Calculated properties

- SnAg<sub>2</sub>SeTe<sub>2</sub> (Cm, No. 8): vdW-DF3-opt1 calculated HOMO-LUMO gap 0.055 eV
- Sn<sub>12</sub>Rh<sub>12</sub>SbS<sub>11</sub> (P1, No. 1): LDA calculated HOMO-LUMO gap 0.000 eV
- rubidium palladium hydride Rb<sub>2</sub>PdH<sub>6</sub> (Fm-3m, No. 225), Sr dopant on a Rb site, 1 in every 8 substituted: DSH calculated HOMO-LUMO gap 0.000 eV
- WMo3 (Fm-3m): optPBE-vdW calculated HOMO-LUMO gap 0.000 eV
- tetragonal copper cadmium germanium selenide, I dopant on a Se site, 1 in every 16 substituted: PBEsol calculated HOMO-LUMO gap 0.000 eV
- MgMnC2O6 (R-3), neutral Mn vacancy, 40-atom cell: PBEsol calculated HOMO-LUMO gap 0.000 eV
- gold silver fluoride AuAgF<sub>6</sub> (R-3, No. 148), Hg dopant on an Au site, 1 in every 4 substituted: LDA calculated HOMO-LUMO gap 0.000 eV
- zinc indium tin arsenide ZnIn<sub>2</sub>SnAs<sub>4</sub> (I-42m, No. 121), Ge dopant on an As site, 1 in every 16 substituted: PBEsol calculated HOMO-LUMO gap 0.000 eV
- cesium hafnium bromide CsHf<sub>2</sub>Br<sub>9</sub> (P2/c, No. 13), Se dopant on a Br site (site 2 of 5), 1 in every 36 substituted: DD-PBE0 calculated HOMO-LUMO gap 3.227 eV, net spin magnetisation per cell 1 μB, largest atomic spin magnetic moment 0.536 μB
- melilite-type FeBa<sub>2</sub>Ge<sub>2</sub>O<sub>7</sub>, Bi dopant on a Ge site, 1 in every 8 substituted: HISS calculated HOMO-LUMO gap 3.370 eV, net spin magnetisation per cell 17 μB, largest atomic spin magnetic moment 3.937 μB
- magnesium zirconium titanium oxide Mg<sub>2</sub>ZrTiO<sub>6</sub> (P4mm, No. 99), Ta dopant on a Ti site, 1 in every 4 substituted: HSE06 calculated HOMO-LUMO gap 0.000 eV
- Bi<sub>2</sub>Ag<sub>2</sub>O<sub>2</sub>SSe (P4mm, No. 99), Sn dopant on a Bi site (site 2 of 2), 1 in every 8 substituted: rVV10 calculated HOMO-LUMO gap 0.000 eV
- YAsTe (Pnma, No. 62), Sb dopant on a Te site, 1 in every 8 substituted: LDA calculated HOMO-LUMO gap 0.000 eV
- AlInAsSb (R3m, No. 160), Sn dopant on a Sb site (next to 1 Al and 3 In), 1 in every 8 substituted: r2SCAN (remark: doubtful: the moment doesn't fit the electron count, so bands are partly filled on this k-mesh) calculated HOMO-LUMO gap 0.000 eV
- ferroelectric lithium metatantalate, Al dopant on a Ta site, 1 in every 8 substituted: DD-RSH-CAM calculated HOMO-LUMO gap 2.406 eV, net spin magnetisation per cell 2 μB, largest atomic spin magnetic moment 0.582 μB
- CaC2-type barium dioxide, Si dopant on an O site, 1 in every 16 substituted: HSE06 calculated HOMO-LUMO gap 1.564 eV, net spin magnetisation per cell 2 μB, largest atomic spin magnetic moment 0.181 μB
- ordered InP<sub>0.375</sub>Sb<sub>0.625</sub> (R3m, No. 160), neutral P monovacancy (site 2 of 3), 48-atom supercell: mBEEF calculated HOMO-LUMO gap 0.000 eV
- magnesium cadmium zinc oxide Mg<sub>2</sub>CdZn<sub>4</sub>O<sub>7</sub> (Cm, No. 8), neutral Mg monovacancy (site 1 of 2), 28-atom supercell: HSE06 calculated HOMO-LUMO gap 0.323 eV, net spin magnetisation per cell 2 μB, largest atomic spin magnetic moment 0.539 μB
- SnPb<sub>6</sub>Se<sub>4</sub>Te<sub>3</sub> (Cm, No. 8): LDA calculated HOMO-LUMO gap 0.119 eV
- SrAuAs (P63/mmc), Ge substituting for As, 1 in 8: r2SCAN calculated HOMO-LUMO gap 0.000 eV
- In6Ga2As5Sb3 (Cm): r2SCAN calculated HOMO-LUMO gap 0.000 eV
- GeSi2O6 (C2/c), V substituting for Ge, 1 in 4: DSH calculated HOMO-LUMO gap 7.622 eV, net spin magnetisation per cell 1 μB, largest atomic spin magnetic moment 0.982 μB
- beta-vanadia, Se dopant on a vanadium site (4-fold site), 1 in every 8 substituted: DD-r2SCANH calculated HOMO-LUMO gap 1.602 eV, net spin magnetisation per cell 1 μB, largest atomic spin magnetic moment 0.138 μB
- lutetium aluminum carbide LuAl<sub>3</sub>C<sub>3</sub> (P6<sub>3</sub>/mmc, No. 194), Zn dopant on an Al site (4-fold site), 16.7% Zn doping: WC+SOC calculated HOMO-LUMO gap 0.000 eV